Computed values

crystal  symmetry  case  method  remark  cell volume per atom [A^3/atom]
CdH2  Pbcn  -  DFT (r2SCAN)  -  11.6
Ag6SnSO8  I41/amd  +1% biaxial strain in the (110) plane  DFT (r2SCAN)  -  14.7
NaAgI6  P-1  -  r2SCAN+SOC  -  45.0
RbInBiH  P3m1  -  DFT (LDA)  -  28.4
ZrTi5S8  Cmmm  -  DFT (r2SCAN)  -  17.2
Co2Pd3Pt3  Fmmm  -  EAM (force field)  not the ground state  13.9
BaSrCa2S8  P422  -  hybrid DFT (HSE06)  -  23.3
Tl3GaAlSb5  Imm2  -  DFT (r2SCAN)  -  33.9